Computed values

| Formula | Space group | Theory | Remark | Bulk over shear modulus | Longitudinal sound speed [km/s] | Transverse sound speed [km/s] | Mean sound speed [km/s] | Debye temperature [K] | Minimum lattice thermal conductivity [W/(m K)] |
|---|---|---|---|---|---|---|---|---|---|
| Y-Pt-In compound Y8PtIn2 | C2/m | r²SCAN | metallic, and in good metals electrons carry most of the heat | 2.53 | 3.72 | 1.89 | 2.12 | 206 | 0.44 |
| Zn2TeS | P-4m2 | r²SCAN | - | 2.09 | 4.45 | 2.40 | 2.68 | 277 | 0.62 |
| Mg-Ag-Au-In compound Mg2AgAu4In | R-3m | r²SCAN | metallic, and in good metals electrons carry most of the heat | 6.10 | 3.22 | 1.18 | 1.34 | 152 | 0.45 |
| Zr-Au-Al compound Zr6Au16Al7 | Fm-3m | r²SCAN | metallic, and in good metals electrons carry most of the heat | 2.40 | 4.20 | 2.17 | 2.43 | 278 | 0.70 |
| strontium palladium tin oxide (Sr2PdSn2O8) | C2/m | r²SCAN | - | 2.51 | 5.51 | 2.81 | 3.15 | 385 | 1.0 |
| Nb-Au-Ga-Al compound NbAuGaAl | Pmmm | r²SCAN | metallic, and in good metals electrons carry most of the heat | 2.28 | 4.96 | 2.61 | 2.92 | 344 | 0.89 |
| lanthanum gold sulfide (LaAuS2) | Pnnm | r²SCAN+rVV10 | - | 2.90 | 3.49 | 1.69 | 1.90 | 193 | 0.44 |
| Ag-Au-Sn compound Ag6AuSn | P-6m2 | r²SCAN | metallic, and in good metals electrons carry most of the heat | 3.56 | 3.54 | 1.60 | 1.81 | 205 | 0.55 |